Simulation summary

formula & space group & theory & remark & ΔE_mix vs. P3m1 CoAgCu2 and P3m1 NiAgCu2 [meV per atom] \\
\hline
Co3NiAg4Cu8 & P3m1 & LDA & doubtful: it includes the strain energy of another functional's geometry & 8.204 \\